crystal  space group  case  theory  result
Pt3NiGe2Si2  Pm  -  GGA-PBE  lattice constant a 5.589 Å; lattice constant b 3.630 Å; lattice constant c 6.049 Å; density 11.44 g/cm³; mean distance to the nearest neighbour 2.427 Å; β of the conventional cell 90.52 °
barium zirconium titanium oxide (Ba2ZrTiO6)  P4/mmm, #123  under uniaxial strain of -1.5% in the [110] direction  r²SCAN  lattice constant a 4.097 Å; lattice constant c 8.198 Å; density 6.151 g/cm³; mean distance to the nearest neighbour 2.177 Å; shortest distance from Zr to its first shell of neighbours 2.049 Å; longest distance from Zr to its first shell of neighbours 2.147 Å
HfSnO4  R-3m  -  GGA-PBEsol  lattice constant a 3.518 Å; lattice constant c 18.11 Å; density 9.273 g/cm³; mean distance to the nearest neighbour 2.171 Å; shortest distance from Sn to its first shell of neighbours 2.176 Å; longest distance from Sn to its first shell of neighbours 2.264 Å
zirconium platinum sulfide (ZrPtS4)  P2/m, #10  under uniaxial strain of +3% in the [001] direction  PBE+D3(BJ)  lattice constant a 5.564 Å; lattice constant b 3.598 Å; lattice constant c 6.007 Å; density 5.727 g/cm³; mean distance to the nearest neighbour 2.453 Å; shortest distance from S to its first shell of neighbours 2.420 Å